Within r²SCAN, the O 1s XPS peak of AuAsO$_{4}$ (space group C2/c) (reference: IrO2, in space group 136) is found to have a binding energy below the valence band edge of 529.36 eV, a binding energy shift ΔE$_{B}$ of -0.64 eV, an initial-state contribution to the core-level shift of -2.20 eV and a BE shift due to core-hole screening of 1.56 eV.